Computed values

| Compound | System | Method | Remark | TS energy relative to separated reactants [eV] |
|---|---|---|---|---|
| amorphous SiO2 with 4.1 OH per nm² | reaction [C8H17O3P]H* + HfCl4 → [C8H17O3P]HfCl3* + HCl at a full inhibitor layer of octylphosphonic acid (bound by OctPO3H2 + OH* → PC8H18O3* + H2O; 4.1 per nm²), 1.45 nm² cell | optB88-vdW//r2SCAN+rVV10 | not checked against measurements; a higher saddle may lie on the way; from a constrained structure, not a true saddle; one patch of a glass that a learned potential made; the slab has a lower form; the top may be a constrained point on the way into the layer | -0.12 |